Simulation summary

Calculations on the gas-phase reaction HfCl4 + SiH(NH2)3 → HfHCl3 + SiCl(NH2)3 (second reactant: a molecular model of a hydride on nitride; surface modeled: silicon nitride) with transition-state theory with Eckart tunneling on CCSD(T)//ωB97X-D3(BJ) (remark: not checked against measurements; in ωB97M-V at 300 °C it's limited by the products' separation, so only an upper bound; the pair has a much lower bound form, so the molecule may stay on the site instead; another of the model's groups binds in the highest saddle, which may lie too low; a lower saddle may exist; overstated, as the saddle lies below the reactants; the pair may be trapped as a complex; its basis overbinds saddles with such heavy atoms, so the barrier is probably too low) yield a log₁₀ of the rate coefficient in cm³ molecule⁻¹ s⁻¹ at 100 °C in the high-pressure limit of -21.0, a log₁₀ of the rate coefficient in cm³ molecule⁻¹ s⁻¹ at 200 °C in the high-pressure limit of -18.3, a log₁₀ of the rate coefficient in cm³ molecule⁻¹ s⁻¹ at 300 °C in the high-pressure limit of -16.7 and a log₁₀ of the rate coefficient in cm³ molecule⁻¹ s⁻¹ at 400 °C in the high-pressure limit of -16.0.
With transition-state theory with Eckart tunneling on r2SCAN-D4//ωB97X-D3(BJ), we obtain for the exchange reaction SnCl2(g) + Si2H6(g) → SnHCl(g) + SiH3SiH2Cl(g) (remark: not checked against measurements) a log₁₀ of the rate coefficient in cm³ molecule⁻¹ s⁻¹ at 100 °C in the high-pressure limit of -23.8, a log₁₀ of the rate coefficient in cm³ molecule⁻¹ s⁻¹ at 200 °C in the high-pressure limit of -21.8, a log₁₀ of the rate coefficient in cm³ molecule⁻¹ s⁻¹ at 300 °C in the high-pressure limit of -20.5 and a log₁₀ of the rate coefficient in cm³ molecule⁻¹ s⁻¹ at 400 °C in the high-pressure limit of -19.6.
Calculations on the gas-phase ligand exchange IrH(CO)4 + Al(CH3)3 → Ir(CH3)(CO)4 + AlH(CH3)2 with transition-state theory with Eckart tunneling on ωB97M-V//ωB97X-D3(BJ) (remark: not checked against measurements) yield a log₁₀ of the rate coefficient in cm³ molecule⁻¹ s⁻¹ at 100 °C in the high-pressure limit of -40.9, a log₁₀ of the rate coefficient in cm³ molecule⁻¹ s⁻¹ at 200 °C in the high-pressure limit of -35.4, a log₁₀ of the rate coefficient in cm³ molecule⁻¹ s⁻¹ at 300 °C in the high-pressure limit of -31.8 and a log₁₀ of the rate coefficient in cm³ molecule⁻¹ s⁻¹ at 400 °C in the high-pressure limit of -29.2.
With transition-state theory with Eckart tunneling on ωB97M-V//ωB97X-D3(BJ), we obtain for the gas-phase reaction HfCp2Cl2 + Si(OH)2(OSiH3)2 → Hf(OSi(OH)(OSiH3)2)Cp2Cl + HCl (second reactant: a molecular model of a geminal silanol; surface modeled: silica) (remark: not checked against measurements; overstated, as the saddle lies below the reactants) a log₁₀ of the rate coefficient in cm³ molecule⁻¹ s⁻¹ at 100 °C in the high-pressure limit of -16.6, a log₁₀ of the rate coefficient in cm³ molecule⁻¹ s⁻¹ at 200 °C in the high-pressure limit of -17.0, a log₁₀ of the rate coefficient in cm³ molecule⁻¹ s⁻¹ at 300 °C in the high-pressure limit of -17.1 and a log₁₀ of the rate coefficient in cm³ molecule⁻¹ s⁻¹ at 400 °C in the high-pressure limit of -17.3.